{"compound": "monoclinic ordered Ge₀.₅Si₀.₅O₂", "space_group": "C2, #5", "system": "C2 order with 38% unlike pairs", "method": "PBEsol+D3(BJ)", "remark": "doubtful: it includes the strain energy of another functional's geometry", "E_form [eV per atom]": -2.26}
{"compound": "rhombohedral BiLi₂O₆Sb", "space_group": "R3, #146", "method": "revTPSS", "calculated direct gap E_g,dir [eV]": 2.059}